First-principles data

| compound | symmetry | case | theory | remark | result |
|---|---|---|---|---|---|
| fcc Hg | Fm-3m | (100) surface | DFT (r2SCAN) | perhaps lowered by a distortion | surface energy γ 0.19 J m⁻² |
| TlGeTeO6 | P312, No. 149 | - | r2SCAN+rVV10 | - | total magnetic moment per atom 0.00 Bohr magnetons per atom |
| V5W4S | Cmcm, No. 63 | - | DFT (r2SCAN) | - | density 11.93 g/cc; ΔE vs. competing phases 70 meV per atom; cohesive energy (E_coh) 6.08 eV per atom; DOS at the Fermi level 0.46 per eV per atom |
| Li3Ti3V5Co8Si8 (100) | Pmm2, No. 25 | spin polarisation off | DFT (r2SCAN) | may be polar | surface energy γ 2.51 J m⁻² |
| Ba5TaMo4O9F21 | P1, No. 1 | - | DFT (r2SCAN) | - | EST(h⁺) 1.43 eV; hole polaron level depth (ε_pol − E_VBM) 3.30 eV |
| Ga24NbB7N32 | P1, No. 1 | - | hybrid DFT (HSE06) | - | V/N 10.5 Å3/atom |
| CuIn3P2Te2 (001) | P-4m2, No. 115 | - | r2SCAN+rVV10 | - | ionisation energy 5.66 eV |
| SrTi4(AsO4)6 | R-3, No. 148 | - | hybrid DFT (HSE06) | - | calculated band gap Eg 4.88 eV |
| CaZnWO5 | P2_1/c, No. 14 | - | DFT (r2SCAN) | - | formation enthalpy -2.39 eV per atom |
| AgZn2ScO4 | P-3m1, No. 164 | elements: metals | hybrid DFT (HSE06) | - | minimum anti-site pair energy 1.21 eV |
| PrRuSi | P4/nmm, No. 129 | - | DFT (r2SCAN) | - | formation enthalpy -0.82 eV per atom |
| ZnSc4N3 | P6_3/mmc, No. 194 | - | DFT (r2SCAN) | - | total magnetic moment per atom 0.04 Bohr magnetons per atom |
| RbAu(OH)4 | C2/m, No. 12 | - | r2SCAN+rVV10 | - | total magnetic moment per atom 0.00 Bohr magnetons per atom |
| Sc(SH)S (211) | I4_1md, No. 109 | - | DFT (r2SCAN) | - | surface energy γ 0.48 J m⁻² |
| TlGaO2 | P-1, No. 2 | - | hybrid DFT (HSE06) | - | calculated direct band gap 2.05 eV; calculated band gap including spin-orbit coupling 1.31 eV |
| BaAgCuGeS4 | I-4 | - | r2SCAN+rVV10 | - | density 4.79 g/cc; ΔE vs. competing phases 21 meV per atom; cohesive energy (E_coh) 4.18 eV per atom |
| Ba12Br5F19 (11-20) | P-62m, No. 189 | - | DFT (r2SCAN) | - | surface energy γ 0.39 J m⁻² |
| Mg12Cd5Zn12GeSe30 | Cm, No. 8 | - | HSEsol | - | calculated band gap Eg 1.51 eV |
| CsLiO | Pnma | (001) surface | DFT (r2SCAN) | - | semilocal ionisation potential IP = E_vac − EV 2.00 eV; electron affinity χ from a semilocal functional -0.78 eV |
| NiCo3Te8 | P2/m | - | DFT (r2SCAN) | - | bulk modulus B0 68 GPa |
| Co15Cr(TeO3)8F16 | P1, No. 1 | - | r2SCAN+U | - | density 5.42 g/cc; ΔE vs. competing phases 23 meV per atom |
| CdSb2O6 | P321 | - | r2SCAN+rVV10 | - | total magnetic moment per atom 0.00 Bohr magnetons per atom |
| Ac2Pd6Si | Pmmn, No. 59 | - | DFT (LDA) | - | V/N 18.5 Å3/atom |
| Na4CuSc2In3ZrS12 | P2/m, No. 10 | - | r2SCAN+rVV10 | - | shear modulus μ 31 GPa; tensile modulus 77 GPa |